Simulation summary

HSE06 gives a La–F defect pair (La_Hf–F_O) in orthorhombic hafnium dioxide (Pca21) (charge -1, spin 1/2, on the O site with 3 Hf at a mean 2.10 Å, about C1 symmetry, nucleus: O with 3 Hf at 2.08 to 2.17 Å and 1 La at 2.77 Å, 2.17 Å from the atom with the most spin) (remark: this charge is never the stable one; the electron may be partly the host's own) a local p-channel spin population (PAW-sphere projection) of 0.022 electrons.
HSE06 predicts that a B–B defect pair (B_N–B_N) in h-boron nitride (P63/mmc) (at the measured lattice, charge -1, spin 1/2, about Cs symmetry, nucleus: N with 3 B at 1.38 to 1.43 Å, 2.53 Å from the atom with the most spin) has a local p-channel spin population (PAW-sphere projection) of -0.004 electrons.
HSE06 predicts that Zr-site Os in monoclinic zirconium oxide (P21/c) (charge +2, spin 1, about C1 symmetry, nucleus: O with 1 Os at 2.01 Å and 3 Zr at 2.21 to 2.35 Å, 2.01 Å from the atom with the most spin) has a local p-channel spin population (PAW-sphere projection) of 0.041 electrons.